First-principles data

Calculations on CaCoIn5 (No. 123) with DFT (r2SCAN) yield a ħω_p of 3.29 eV, a √⟨v_F²⟩ of 5.35 ×10⁵ m/s, a ρ·λ of 26.2 ×10⁻¹⁶ Ω m², a ħω_p,min of 3.22 eV, a largest principal value of ωp of 3.33 eV and a ρλ product along the best axis of 25.9 ×10⁻¹⁶ Ω m². With DFT (r2SCAN), we obtain for vanadium arsenide (No. 187) a ħω_p of 1.92 eV, a √⟨v_F²⟩ of 2.65 ×10⁵ m/s, a ρ·λ of 39.6 ×10⁻¹⁶ Ω m², a ħω_p,min of 1.63 eV, a largest principal value of ωp of 2.40 eV and a ρλ product along the best axis of 29.1 ×10⁻¹⁶ Ω m². With DFT (r2SCAN), we obtain for Li3Cu2Ge2 (R-3m) a ħω_p of 5.94 eV, a √⟨v_F²⟩ of 8.87 ×10⁵ m/s, a ρ·λ of 12.9 ×10⁻¹⁶ Ω m², a ħω_p,min of 5.35 eV, a largest principal value of ωp of 6.22 eV and a ρλ product along the best axis of 11.9 ×10⁻¹⁶ Ω m². Calculations on Pd3VSe4 (No. 215) with r²SCAN+rVV10 yield a ħω_p of 2.43 eV, a √⟨v_F²⟩ of 2.33 ×10⁵ m/s, a ρ·λ of 23.6 ×10⁻¹⁶ Ω m² and a transport spin polarization of -4 %. Calculations on YNi2In3 (Cmcm) with DFT (r2SCAN) yield a ħω_p of 3.74 eV, a √⟨v_F²⟩ of 4.40 ×10⁵ m/s, a ρ·λ of 16.6 ×10⁻¹⁶ Ω m², a ħω_p,min of 3.42 eV, a largest principal value of ωp of 4.17 eV and a ρλ product along the best axis of 14.1 ×10⁻¹⁶ Ω m². Calculations on Sc3GeSe2 (Immm) with DFT (r2SCAN) yield a ħω_p of 3.86 eV, a √⟨v_F²⟩ of 6.13 ×10⁵ m/s, a ρ·λ of 20.6 ×10⁻¹⁶ Ω m², a ħω_p,min of 3.55 eV, a largest principal value of ωp of 4.20 eV and a ρλ product along the best axis of 18.2 ×10⁻¹⁶ Ω m². Calculations on Zr2Zn3Ga3 (Pmmm) with DFT (r2SCAN) yield a ħω_p of 5.23 eV, a √⟨v_F²⟩ of 8.22 ×10⁵ m/s, a ρ·λ of 15.7 ×10⁻¹⁶ Ω m², a ħω_p,min of 5.00 eV, a largest principal value of ωp of 5.39 eV and a ρλ product along the best axis of 14.3 ×10⁻¹⁶ Ω m². With DFT (r2SCAN), we obtain for SrMgRhZn (No. 160) a ħω_p of 3.87 eV, a √⟨v_F²⟩ of 5.73 ×10⁵ m/s, a ρ·λ of 20.8 ×10⁻¹⁶ Ω m², a ħω_p,min of 2.60 eV, a largest principal value of ωp of 4.37 eV and a ρλ product along the best axis of 17.7 ×10⁻¹⁶ Ω m².